Computed values

rev-vdW-DF2 run on WSeTe, sheet, +2% biaxial strain in its plane finished: electron band mass = 0.34 mₑ